Simulation summary

compound, system, functional, remark, log10 of the forward rate constant in s⁻¹ at 200 °C, log10 of the forward rate constant in s⁻¹ at 300 °C, log10 of the forward rate constant in s⁻¹ at 400 °C, "log10 γ (reaction probability per gas-phase collision with the surface, no blocking by the layer, 300 °C)"
reaction Rh(EtCp)(cod)* → Rh(cyclo[CH2CH2CHCHCH2CHCHCH])(EtCp)* + H* on Rh(211) precovered with 7.3 CO per nm², "1.78 nm² cell, cod: 1,5-cyclooctadiene", harmonic transition-state theory on optB88-vdW//rev-vdW-DF2, "the same calculation in rev-vdW-DF2 missed its lab check on clean surfaces' barriers; the saddle has no imaginary mode on a rigid slab; may be too fast, as any rise to the separated fragments isn't counted", 2.6, 4.3, 5.6, 0.0